DFT results

Calculations on single Sb adatom on free-standing pristine graphene (at the transition state for passing through) with r2SCAN+rVV10 yield an out-of-plane distance from the centre plane of the sheet of 0.49 angstrom, a Bader partial charge of antimony of 1.58 e, a Sb magnetic moment (Hirshfeld) of 0.03 μB, a N↑ − N↓ of 1 μB, a nearest-neighbor Sb–C distance of 1.99 angstrom and a deformation energy of the sheet of 15.11 eV. Calculations on CHCOH adsorbed on Ru(10-15) with detailed balance with unit sticking on r2SCAN+rVV10//rev-vdW-DF2 (remark: the same calculation in rev-vdW-DF2 missed its lab check on binding energies) yield a log₁₀ of the desorption rate coefficient in s⁻¹ at 200 °C of -26.3, a log₁₀ of the desorption rate coefficient in s⁻¹ at 300 °C of -18.6 and a log₁₀ of the desorption rate coefficient in s⁻¹ at 400 °C of -13.2. With r²SCAN, we obtain for CaPt2 (space group P63/mmc) (r2SCAN structure) an average Fermi velocity of 4.16 ×10⁵ m/s. With HSE06, we obtain for a copper interstitial in ordered Hf0.5Zr0.5O2 (space group P-1) (an ordered alloy) (remark: a lower state may be missing; less sure for a partly filled d or f shell; the host's gap may be too narrow; this method missed its lab check) a (+3/+2) charge transition level above the VBM of 0.72 eV, a (+3/+2) charge transition level below the CBM of 4.73 eV, a (+2/+1) charge transition level above the VBM of 2.43 eV, a (+2/+1) charge transition level below the CBM of 3.02 eV, a (+1/-1) charge transition level above the VBM of 4.74 eV and a (+1/-1) charge transition level below the CBM of 0.71 eV. With RPBE//rev-vdW-DF2, we obtain for the net deposition reaction IrF6 (g) + 4 Al(CH3)3 (g) -> IrAl (s) + 3 Al(CH3)F2 (g) + 9 CH3 (g) (remark: this method missed its lab check, putting depositions too far uphill) an electronic energy of reaction of -0.51 eV, a ΔrG at 200 °C, pi = 1 bar for every gas of -5.93 eV, a ΔrG at 300 °C, pi = 1 bar for every gas of -6.90 eV and a ΔrG at 400 °C, pi = 1 bar for every gas of -7.85 eV. Calculations on a chromium interstitial in AlN (in the lowest form on its migration path) with HSE06 (remark: a rival form or path lies close; not checked against measurements) yield a relaxation volume in charge state +3 with the Fermi level at the valence band maximum of 10.1 Å3 and a charge-state +3 relaxation volume, Fermi level pinned to the conduction band edge of 31.1 Å3. Calculations on oxygen-site carbon complexed with a fluorine interstitial in monoclinic HfO2 (charge 0, spin 1/2, on the O site with 3 Hf at a mean 2.08 Å, about C1 symmetry, nucleus: O with 4 Hf at 2.10 to 2.26 Å, 2.72 Å from the atom with the most spin) with HSE06 (remark: a lower, rearranged state exists) yield an oxygen-17 hyperfine interaction tensor eigenvalue closest to zero of -13.1 MHz, an intermediate-magnitude principal value of the ¹⁷O hyperfine tensor of -13.2 MHz, a principal component of A(¹⁷O) with the largest absolute value of -23.5 MHz and a core contribution to the ¹⁷O Fermi contact term of 2.43 MHz. With r2SCAN ΔSCF, we obtain for a Ga atom (with a share of the trapped electrons; neighbours O at 1.90, 1.91 and 2.06 Å; nearest metal Zn at 2.42 Å; 3.3 Å from the defect) at interstitial H (charge -1; as a hydroxyl; nearest metals Ga at 2.5 Å, Ga at 2.7 Å, In at 2.7 Å, Ga at 3.3 Å and Zn at 3.3 Å) in reduced-density amorphous InGaZnO4 (ρ = 5.24 g cm⁻³) (remark: not checked against measurements; a learned potential made the glass; metals trap two of the electrons, and in HSE06 such forms are almost never as stable as charge +1; includes a lasting rearrangement of the glass; without the cell's charged background, about 0.2 eV higher per unit of positive charge) a Ga 2p XPS binding energy shift vs. the mean over Ga atoms in the defect-free film of -0.32 eV. With TASK, we obtain for V_O with added N near the a-SiO2/a-InGaZnO4 interface (model 2) (0.5 Å into the amorphous SiO2 from interface 2) (remark: one site in one model; shallow levels aren't counted; includes a wider rearrangement of the stack) a lowest-formation-energy charge state with the Fermi level at the valence band edge of amorphous InGaZnO4 of 3 e and a stable charge state with the Fermi level at the conduction band minimum of a-InGaZnO4 of -1 e. With r2SCAN+rVV10, we obtain for Hf(NMe2)4 adsorbed on bare RuO2(110) (coverage 0.85 per nm², intact) (remark: partly dissociated, with a bond stretched by over 18%; the slab's magnetism is unchecked; the slab's magnetism is probably much exaggerated; at best metastable, as a reacted form is lower in r2SCAN+rVV10) a Q_Bader(adsorbate), net of 1.17 e, a ΔΦ_ads of -1.74 eV and an absolute Hirshfeld spin moment of the adsorbate of 0.94 μB. With r²SCAN, we obtain for SiGe:P (F-43m, N_P = 2.2×10²⁰ cm⁻³, 0.926% of Si sites) (ordered alloy, periodic array of neutral dopants, at the undoped r2SCAN lattice, no spin-orbit coupling) (remark: not checked against measurements) a L-valley offset from the conduction band edge in the undoped material of 0.421 eV and a Δ(EL − Ec) of the L conduction valley on doping of 0.005 eV. With RPBE on rescaled PBEsol geometries, we obtain for the solute Mn on the (111) surface of Cu (space group Fm-3m) (unreconstructed, with the A step (close-packed, with a square microfacet), on the vicinal (557) surface with terraces 12.4 Å wide, one Mn per 7.6 Å of step, with Mn attached to the step as an adatom) a local magnetic moment on Mn of 4.2 μB. Calculations on one Cr atom on suspended graphene with a H-saturated double vacancy, each of its 4 edge atoms bearing one H with RPBE on r2SCAN+rVV10 geometries (remark: not checked against measurements; assumes that the spin changes freely; a lower state that displaces an atom of the sheet isn't counted) yield a through-sheet diffusion barrier from the deepest site of 0.67 eV. Calculations on Si3Ge (P-4m2) with Ga on 2.08% of the Ge sites (2.5×10²⁰ cm⁻³) (ordered alloy, periodic array of neutral dopants, at the undoped r2SCAN lattice, no spin-orbit coupling) with r²SCAN (remark: not checked against measurements) yield a height of the valence-band maximum (VBM) above the Fermi energy of 0.156 eV and an EC − EF of 0.675 eV. With r²SCAN, we obtain for the recoil ejection of Cl from the surface of H-terminated Si(111) (initially one H per surface Si) with 5.2 H atoms per nm² replaced by Cl (kick along the outward normal to the Cl atom, which has 1 Cl-Si bond to the surface and is outermost, 1.15 nm² cell at 0 K) a d(Cl–Si) for the bond to the surface before the kick of 2.07 angstrom and a pre-kick Bader charge of the kicked Cl of -0.74 e. Calculations on gaseous PdCpF (name: (cyclopentadienyl)fluoropalladium) with ωB97M-V//ωB97X-D3(BJ) (remark: a ground state's spin is unsure) yield a weight of C-centered 2p orbitals in the vertical-ionization hole orbital of 51 %, a weight of Pd-centered 4d orbitals in the vertical-ionization hole orbital of 36 %, a weight of F-centered 2p orbitals in the vertical-ionization hole orbital of 8 % and a root-mean-square (RMS) radius of the orbital from which the electron is removed in vertical ionization of 1.9 angstrom. Calculations on the gas-phase ion-pair formation e⁻ + Ru(C2Me2)(CO)4 → Ru(C2Me2)(CO)3⁻ + CO⁺ + e⁻ (C2Me2: 2-butyne) with r2SCAN-D4//ωB97X-D3(BJ) (remark: not checked against measurements) yield a thermochemical reaction threshold ΔE(0 K) of 13.40 eV. Calculations on CHCHCHCHCC(ads) → CHCCHCHCC(ads) + H(ads) on the Mo(110) surface with rev-vdW-DF2 (remark: not checked against measurements) yield a reaction energy with each species adsorbed separately of -0.89 eV. Calculations on O-vacancy defect in an a-In-Zn-O film composition of In:Zn = 5:1 (atomic) (174-atom sample no. 1, Fermi level at the conduction band minimum, against ½O2) with DD-PBE0 (remark: a learned potential made the glass; not checked against measurements) yield an E_form,min + E_mig (long-range), charge +2 of 2.93 eV. With LAK + defect scattering theory, we obtain for a carbon interstitial in PtAl (space group P2_13) (remark: not checked against measurements; only the initial slope, as a whole at.% may add far less; may not be converged with the cell's size) a specific residual resistivity (dilute limit) of 155 μΩ cm per at.%. With B2GP-PLYP-D3(BJ)//ωB97X-D3(BJ), we obtain for the unimolecular decomposition of CBrI(g) to CBr(g) and I(g) (remark: not checked against measurements) a D_0 of 1.99 eV. Calculations on F⁻ production by DEA to gas-phase GaF(OH) with Ga(OH) as the neutral fragment with PBE0-D3(BJ)//ωB97X-D3(BJ) (remark: not checked against measurements) yield a thermochemical reaction threshold ΔE(0 K) of -0.04 eV. Calculations on gaseous NMe2 (name: dimethylaminyl radical) with CCSD(T)//ωB97X-D3(BJ) (remark: not checked against measurements) yield a vertical IE of 9.65 eV, an electron affinity (vertical) of 0.32 eV and an anion vertical detachment energy of 0.58 eV. With harmonic transition-state theory on optB88-vdW//rev-vdW-DF2, we obtain for the surface reaction Al(CH2CHCH2)(CH3)_ads → Al(CH2CHCH2)_ads + CH3_ads at the Al/Co-terminated (110) surface of CoAl (remark: the same calculation in rev-vdW-DF2 missed its lab check on barriers) a log10 of the rate constant of the forward reaction in s⁻¹ at 200 °C of 2.6, a log10 of the rate constant of the forward reaction in s⁻¹ at 300 °C of 4.1, a log10 of the rate constant of the forward reaction in s⁻¹ at 400 °C of 5.1 and a lg(k_rev/s⁻¹) at 300 °C, site-normalised, unit coverages of 7.1. With RPBE, we obtain for rocksalt LuS (space group Fm-3m) (remark: not checked against measurements; the phonons aren't converged) a resistivity–mean free path product, constant-λ approximation of 9.72 ×10⁻¹⁶ Ω m². With binary-encounter-Bethe (BEB) theory on Hartree-Fock orbitals with an ωB97M-V threshold, we obtain for gaseous GaH2(NH3) (name: amminedihydridogallium) (remark: not checked against measurements) a maximum total electron-impact ionization cross section of 7.48 Å² and an electron ionization (EI) cross-section peak energy of 66 eV. With r2SCAN-D4//ωB97X-D3(BJ), we obtain for the gas-phase dissociative ionization e⁻ + Ga(SMe)3 → Ga(SMe)2 + SMe⁺ + 2 e⁻ (remark: not checked against measurements) a thermochemical reaction threshold ΔE(0 K) of 12.31 eV. With r2SCAN with half a core hole, we obtain for an O atom (neighbours In at 2.10 Å (which has 5 O), In at 2.15 Å (6 O), In at 2.19 Å (5 O), In at 2.32 Å (6 O)) in amorphous In-Ga-Zn oxide (In:Ga:Zn = 10:1:1) (defect-free, quenched sample 2, 1 eV broadening, energy scale calibrated to ZnO's measured peak) (remark: such values missed their lab check; a learned potential made the glass) an oxygen K-edge photoabsorption onset (defined by σ reaching 0.25 Mb) of 531.64 eV, an E_centroid (O K-edge XAS, 528–548 eV) of 538.55 eV, an O K-edge NEXAFS peak position (1st of 2) of 533.7 eV and an O K-edge absorption peak energy (2nd of 2 peaks) of 536.7 eV. Calculations on SiH(SiH3)2-OH (solvent: water) (before any attack on the bond shown by the dash) with ωB97M-V/SMD//B3LYP-D4 yield a Si(central)–O(leaving) Wiberg index of 0.74, an intrinsic atomic orbital partial charge on the central silicon atom of 0.70 e, a net atomic charge of the leaving O from IAO population analysis of -0.91 e, an ε_HOMO of -9.280 eV and a LUMO level (possibly a diffuse orbital) of 0.769 eV. Calculations on the recoil ejection of Al from the surface of bare Al(100) (kick 50° from the outward normal at a random open azimuth to the Al atom, which has 8 Al-Al bonds to the surface and is outermost, 1.27 nm² cell at 0 K) with r2SCAN molecular dynamics (remark: not checked against measurements) yield an outward kinetic energy of the emitted aluminum atom far from the surface, estimated for a recoil of 7.923 eV of 0.10 eV, an outward kinetic energy of the emitted aluminum atom far from the surface, estimated for a recoil of 8.405 eV of 0.33 eV and an outward kinetic energy of the emitted aluminum atom far from the surface, estimated for a recoil of 9.612 eV of 0.93 eV. Calculations on a doubly H-occupied O vacancy in amorphous indium gallium zinc oxide (In:Ga:Zn = 5:1:6) with HISS (remark: a learned potential made the glass; not checked against measurements) yield a std. dev. of the lowest single-hop energy barrier over sites, H migration among metal sites, charge state 0 of 0.54 eV. With ωB97M-V//ωB97X-D3(BJ), we obtain for the gas-phase dissociative ionization e⁻ + Si(NEtMe)(OMe)3 → Si(OMe)3⁺ + NEtMe + 2 e⁻ (remark: not checked against measurements) a thermochemical reaction threshold ΔE(0 K) of 10.39 eV.